First-principles data

Q: What does DFT (PBE) give for the Hf-Nb compound Hf5Nb in Cm, monoclinic?
A: The average volume per atom is 21.9 Å³/atom.